Calculated properties

Ba3Ag4Sn2 in C2/m, (110)-oriented surface, film 8.9 angstroms in thickness / HSE06 / work function 3.41 eV
Sn3S4Se2, point defect Vac(Se)^{×} in a sheet, 36-atom simulation cell / LDA (remark: doubtful) / work function 5.11 eV
Lu2Ni2In, (100) film, about 7 Å thick, with La for the outermost Lu / PBEsol / work function 2.55 eV
Mg2Zn3Al2 in C2/m, (110)-oriented surface, film 11.1 angstroms in thickness / OFR2 / work function 3.62 eV
Mg2Ag2In, thin film exposing the (100) face, ≈8-Å-thick layer with the outermost Ag substituted by Au, indices in the ordered crystal's lattice basis / HISS / work function 3.96 eV
LiScIrSb in F-43m, (110)-oriented surface, film 11.3 angstroms in thickness / vdW-DF3-opt2 / work function 2.90 eV
Ni4Au2Sn7, thin film exposing the (001) face, ≈8-Å-thick layer with the outermost Sn substituted by Si, indices in the ordered crystal's lattice basis / HSEsol / work function 4.91 eV
La2PdAs in Cmcm, (110) surface, 8.1 Å film / r2SCAN / work function 2.32 eV
MoVSe4 in Pm, ultrathin sheet, layer count 2 / TM / work function 5.50 eV
InBiO2 in P63/mmc, (10-10)-oriented surface, film 5.8 angstroms in thickness / PBEsol (remark: doubtful) / work function 3.94 eV
CoPt3Ni2 in C2/m, (100)-oriented surface, film 19.4 angstroms in thickness / r2SCAN / work function 5.01 eV
Sc6Se5S in C2/m, (010) surface, 17.1 Å film / r2SCAN-L / work function 2.99 eV
Ti6MoCu in I4/mmm, (100)-oriented surface, film 10.7 angstroms in thickness / PBEsol / work function 4.17 eV
CaPdBi in F-43m, (110)-oriented surface, film 4.7 angstroms in thickness / PBEsol / work function 3.32 eV
Ta4MoC4 in I4/m, (100)-oriented surface, film 13.8 angstroms in thickness / BEEF-vdW / work function 3.90 eV
MgYPd in P-62m, (10-10)-oriented surface, film 6.4 angstroms in thickness / PBEsol / work function 3.21 eV